Calculated properties

- ErMg2La (Fm-3m): PBEsol (remark: doubtful: the run may have ended in a false, metastable or unconverged electronic or spin state) density of electronic states g(E) within roughly 0.2 eV on either side of the Fermi level 5.420 states/eV per atom, Fermi-surface average of v_F 0.640 10⁵ m/s, spin polarisation near the Fermi level -79.71 %
- tetragonal Rh₂TaV₅ (P4̄m2, #115): PBEsol+SOC (remark: doubtful: the average over energy may be far from the value at the Fermi level itself, and can even change the other way) density of electronic states g(E) within roughly 0.2 eV on either side of the Fermi level 0.851 states/eV per atom
- tetragonal AgMg₃Y₄ (P4/mmm, #123), biaxially strained by -1% in the (110) plane: rVV10 density of electronic states g(E) within roughly 0.2 eV on either side of the Fermi level 1.127 states/eV per atom
- La2CuIrAs2O2 (P-4m2): r²SCAN density of electronic states g(E) within roughly 0.2 eV on either side of the Fermi level 0.402 states/eV per atom